Simulation summary

PBE-D3 run on HF/trifluoroacetic acid at 250 °C and 20000 Pa (remark: the pressure is the additive's, beside 1,000 Pa of HF) finished: transition state energy ETS with the helper molecule on nitride = -0.64 eV, additive-assisted fraction of nitride ER = 0.97, saddle point energy for additive-assisted oxide etching = 0.03 eV, common logarithm of the nitride etching rate in nanometres per minute = 0.91, common logarithm of the selectivity for the nitride = 4.37